[DFT (PBEsol)] SrSnO₃ (Cmcm), -1.6% uniaxial deformation along [100]: lowest optical phonon at the zone centre (negative if imaginary) = 89.85 cm⁻¹, mean electronic relative permittivity = 4.329, long-wavelength refractive index (mean over directions) = 2.081
[HSE06 hybrid DFT] Ti₂Rh₄SiGe (Cmmm): lowest optical phonon at the zone centre (negative if imaginary) = 14.60 cm⁻¹